First-principles data

Formula; Space group; Method; Density of states at the Fermi level [per eV per atom]
Co₃Ge; Cmcm; DFT-r2SCAN; 0.55
In₂MgLa₃; P-3m1; DFT-r2SCAN; 0.72
ScMoNi6; Pmm2; DFT-r2SCAN; 0.73
AsP; R-3m; r2SCAN+rVV10; 0.11
Sn₃Zn₅Ba₂; Ibam; DFT-r2SCAN; 0.33
CrV2O6; P42/mnm; r2SCAN+U; 0.084
Bi₂Tl₅Cs; Immm; r2SCAN+rVV10; 0.40
FeMnZrP₂; I-4m2; DFT-r2SCAN; 0.53
Al₃Au₄CaSr₂; P-4m2; DFT-r2SCAN; 0.51
PdBiSe; P3m1; DFT-r2SCAN; 0.41
Cu₅S₄; I-42m; DFT-r2SCAN; 0.65
Zn₄RuNi₅; P4/mmm; DFT-r2SCAN; 0.57